RPA@r²SCAN gives Mg1 N1 Zr2 (C2/m) an enthalpy of formation of -0.91 eV/atom.
vdW-DF2 predicts that Ta1 Ti1 W2 (Fm$\bar{3}$m) has an enthalpy of formation of -0.02 eV/atom.